{"formula": "Pu1 Si3", "sg": "P4/mmm", "xc": "HISS", "DOS within ~0.4 eV of E_F [states/eV per atom]": 0.331, "largest single-site spin moment (m_max) [μ_B]": 4.446}
{"formula": "Mg6SiGe3", "sg": "Amm2", "xc": "WC", "DOS within ~0.4 eV of E_F [states/eV per atom]": 0.298}
{"formula": "In2Sb4N3P3", "sg": "P3m1", "case": "on the lattice of Ga2Sb4N3P3", "xc": "r2SCAN+rVV10", "DOS within ~0.4 eV of E_F [states/eV per atom]": 0.355}
{"formula": "S3 Se1 Ta8", "sg": "I4mm", "xc": "LDA (VWN)", "DOS within ~0.4 eV of E_F [states/eV per atom]": 0.549}
{"formula": "Co1 Si1 Zr1", "sg": "Pnma", "case": "-1.5% biaxial strain in the (100) plane", "xc": "HISS", "DOS within ~0.4 eV of E_F [states/eV per atom]": 0.429, "ΔE vs. the undeformed cell [meV/atom]": 8.133, "average in-plane stress (σ_xx + σ_yy)/2 (tensile > 0) [GPa]": -6.168}
{"formula": "Co1 Fe14 Ni1", "sg": "I4/mmm", "case": "+1% biaxial strain in the (001) plane", "xc": "r²SCAN", "DOS within ~0.4 eV of E_F [states/eV per atom]": 0.533, "degree of spin polarisation around E_F [%]": -41.76, "largest single-site spin moment (m_max) [μ_B]": 2.724}
{"formula": "Fe4 Mn1 Pt3", "sg": "Pm", "xc": "HSE06", "DOS within ~0.4 eV of E_F [states/eV per atom]": 0.328, "largest single-site spin moment (m_max) [μ_B]": 3.965}
{"formula": "Se1 Te1 Zr1", "sg": "P-3m1", "xc": "HSE06", "DOS within ~0.4 eV of E_F [states/eV per atom]": 0.167}
{"formula": "Cu1 Ni8 Sb1 Sn2", "sg": "P3m1", "xc": "r2SCAN+rVV10", "DOS within ~0.4 eV of E_F [states/eV per atom]": 0.666}
{"formula": "Al3 Ga3 N5 P1", "sg": "Pmm2", "case": "-1% uniaxial strain along [010]", "xc": "PBEsol", "DOS within ~0.4 eV of E_F [states/eV per atom]": 0.057, "ΔE vs. the undeformed cell [meV/atom]": 0.766, "tension-positive uniaxial stress [GPa]": -2.082}
{"formula": "Au6 In5", "sg": "C2/m", "xc": "BLYP", "DOS within ~0.4 eV of E_F [states/eV per atom]": 0.338}
{"formula": "B3 Fe4", "sg": "C2/c", "case": "+3% shear strain between [001] and [010]", "xc": "LDA", "DOS within ~0.4 eV of E_F [states/eV per atom]": 0.637, "degree of spin polarisation around E_F [%]": -33.02, "largest single-site spin moment (m_max) [μ_B]": 1.873}
{"formula": "Ag2 Ga1 In1 Pt4", "sg": "P4/mmm", "case": "-2% biaxial strain in the (001) plane", "xc": "r²SCAN", "DOS within ~0.4 eV of E_F [states/eV per atom]": 0.277, "ΔE vs. the undeformed cell [meV/atom]": 7.634, "average in-plane stress (σ_xx + σ_yy)/2 (tensile > 0) [GPa]": -3.587}
{"formula": "Co1 Nb15", "sg": "Cmmm", "case": "+1.6% uniaxial strain along [010]", "xc": "HSE06", "DOS within ~0.4 eV of E_F [states/eV per atom]": 0.954}
{"formula": "Co1 Fe2 Mn3", "sg": "P2/m", "xc": "optB86b-vdW", "DOS within ~0.4 eV of E_F [states/eV per atom]": 1.310, "largest single-site spin moment (m_max) [μ_B]": 1.166}
{"formula": "Ag4 Pt4 Sc1 Y3", "sg": "Cm", "case": "+1.2% uniaxial strain along [100]", "xc": "r²SCAN", "DOS within ~0.4 eV of E_F [states/eV per atom]": 0.452, "ΔE vs. the undeformed cell [meV/atom]": 0.771, "tension-positive uniaxial stress [GPa]": 0.986}
{"formula": "Ge1 In4 S1 Te6", "sg": "P-3m1", "case": "on the lattice of GeSb4STe6", "xc": "r2SCAN+rVV10", "DOS within ~0.4 eV of E_F [states/eV per atom]": 0.237}
{"formula": "Co1 Pd3 Ti8", "sg": "P4/mmm", "case": "+3% biaxial strain in the (110) plane", "xc": "PBEsol", "DOS within ~0.4 eV of E_F [states/eV per atom]": 0.873, "degree of spin polarisation around E_F [%]": -0.48, "ΔE vs. the undeformed cell [meV/atom]": 17.04, "average in-plane stress (σ_xx + σ_yy)/2 (tensile > 0) [GPa]": 5.941}
{"formula": "LaPdZn", "sg": "Pnma", "case": "+1% uniaxial strain along [001]", "xc": "PBEsol", "DOS within ~0.4 eV of E_F [states/eV per atom]": 0.645, "ΔE vs. the undeformed cell [meV/atom]": 0.167, "tension-positive uniaxial stress [GPa]": 0.399}
{"formula": "Fe1 Pd9 Ti2", "sg": "P4/mmm", "case": "+4.5% shear strain between [001] and [100]", "xc": "HSE12s", "DOS within ~0.4 eV of E_F [states/eV per atom]": 0.196, "degree of spin polarisation around E_F [%]": 8.29, "largest single-site spin moment (m_max) [μ_B]": 4.111}
{"formula": "Ag1 Cs1 Np1 S3", "sg": "Cmcm", "case": "+3.6% biaxial strain in the (001) plane", "xc": "vdW-DF2", "DOS within ~0.4 eV of E_F [states/eV per atom]": 0.587, "degree of spin polarisation around E_F [%]": 99.99, "largest single-site spin moment (m_max) [μ_B]": 3.213}
{"formula": "O8 V3 W1", "sg": "Cmmm", "xc": "r²SCAN", "DOS within ~0.4 eV of E_F [states/eV per atom]": 0.344, "degree of spin polarisation around E_F [%]": 98.54, "largest single-site spin moment (m_max) [μ_B]": 1.689}
{"formula": "Mo1 Nb1 S8 W2", "sg": "Pmm2", "case": "+3.6% shear strain between [001] and [100]", "xc": "HSE06+D3(BJ)", "DOS within ~0.4 eV of E_F [states/eV per atom]": 0.187}
{"formula": "Au1 In12 Pt1 Sr2", "sg": "I4/mmm", "xc": "r2SCAN+SOC", "DOS within ~0.4 eV of E_F [states/eV per atom]": 0.300}
{"formula": "Fe2 Ge1 Mn2 Sc4 Si3", "sg": "Pm", "case": "+1.5% biaxial strain in the (010) plane", "xc": "HSE12", "DOS within ~0.4 eV of E_F [states/eV per atom]": 0.253, "degree of spin polarisation around E_F [%]": -47.69, "largest single-site spin moment (m_max) [μ_B]": 4.064}
{"formula": "Ag1 In1 Sn2 Te4", "sg": "Imma", "case": "Imma order with 62% unlike pairs", "xc": "TM", "DOS within ~0.4 eV of E_F [states/eV per atom]": 0.420}
{"formula": "Fe1 O4 Zn3", "sg": "Amm2", "case": "spins parallel", "xc": "LDA", "DOS within ~0.4 eV of E_F [states/eV per atom]": 0.374, "degree of spin polarisation around E_F [%]": -92.41, "largest single-site spin moment (m_max) [μ_B]": 3.543}
{"formula": "In6 La1 Ni3 Pt1", "sg": "Amm2", "xc": "r²SCAN", "DOS within ~0.4 eV of E_F [states/eV per atom]": 0.430}
{"formula": "Ta2TiNb12", "sg": "I4/m", "case": "-1.5% uniaxial strain along [001]", "xc": "HSEsol", "DOS within ~0.4 eV of E_F [states/eV per atom]": 1.190}
{"formula": "Pd4CuAgSn2", "sg": "P4/nmm", "case": "at 16 GPa", "xc": "r²SCAN", "DOS within ~0.4 eV of E_F [states/eV per atom]": 0.350}
{"formula": "Co4 Nb8 Sb3 Sn1", "sg": "Cm", "case": "-3.6% biaxial strain in the (100) plane, other dimensions held", "xc": "PBEsol", "DOS within ~0.4 eV of E_F [states/eV per atom]": 0.888, "ΔE vs. the undeformed cell [meV/atom]": 54.34, "average in-plane stress (σ_xx + σ_yy)/2 (tensile > 0) [GPa]": -15.36}
{"formula": "Mg4Pd3Cu", "sg": "Cmmm", "xc": "PBEsol", "DOS within ~0.4 eV of E_F [states/eV per atom]": 0.353, "energy relative to the ordered I4/mmm structure [meV/atom]": -0.364}